| Formula | Symmetry | System | Theory | Remark | Result |
|---|---|---|---|---|---|
| HfNiSi$_{2}$(1 0 0) surface | Pmn2$_{1}$ | t$_{film}$ = 3.8 Å | WC | - | density of states within about 0.2 eV of the Fermi level 0.416 states/eV per atom |
| AuInSn | P3m1 | (11-20) surface, 9.4 Å film | DFT-PBE | - | density of states within about 0.2 eV of the Fermi level 0.418 states/eV per atom |
| ordered Hf$_{0.5}$Zr$_{0.5}$Si(0 1 0) surface | Pmc2$_{1}$ | t$_{film}$ = 10.5 Å | DFT-PBE | - | density of states within about 0.2 eV of the Fermi level 0.622 states/eV per atom |
| CsCl-type ruthenium monosilicide(1 1 0) surface | Pm-3m | t$_{film}$ = 12.5 Å | DFT-PBE | doubtful | density of states within about 0.2 eV of the Fermi level 0.324 states/eV per atom |
| Be$_{2}$YNbSi$_{2}$ | P-3m1 | - | DFT-PBE | - | density of states within about 0.2 eV of the Fermi level 0.211 states/eV per atom; shear modulus (Hill average) 102.2 GPa; Young's modulus (Hill average) 241.2 GPa; elastic constant C11 268.5 GPa; elastic constant C12 66.01 GPa; elastic constant C13 66.68 GPa |
| MoReS4 | Pm | - | rev-vdW-DF2 | - | density of states within about 0.2 eV of the Fermi level 0.489 states/eV per atom |
| CoNiSi$_{4}$(1 0 1) surface | P4/mmm | t$_{film}$ = 12.4 Å | DFT (LDA) | - | density of states within about 0.2 eV of the Fermi level 0.279 states/eV per atom |
| RhPtO$_{4}$ | Cmmm | - | DFT-PBE | - | density of states within about 0.2 eV of the Fermi level 0.636 states/eV per atom |
| TiVO$_{4}$ | Cmmm | - | DFT-PBEsol | - | density of states within about 0.2 eV of the Fermi level 0.461 states/eV per atom; spin polarisation near the Fermi level 97.36 %; largest spin moment on one atom 0.735 μB |
| ordered PtGe$_{0.5}$Si$_{0.5}$(1 0 0) surface | Pmn2$_{1}$ | t$_{film}$ = 9.1 Å | rSCAN | - | density of states within about 0.2 eV of the Fermi level 0.382 states/eV per atom |
| ordered W$_{0.5}$Mo$_{0.5}$Si$_{2}$(1 0 0) surface | Cmmm | t$_{film}$ = 6.8 Å | DFT-r2SCAN | - | density of states within about 0.2 eV of the Fermi level 0.567 states/eV per atom |
| Pt$_{2}$Ni$_{3}$ | - | thin (100)-oriented layer, thickness ≈ 8 Å, indexed as {211} in the underlying cubic cell, Pd substituted for the outermost Pt | DFT (LDA) | - | density of states within about 0.2 eV of the Fermi level 1.569 states/eV per atom; spin polarisation near the Fermi level -69.64 %; largest spin moment on one atom 0.802 μB |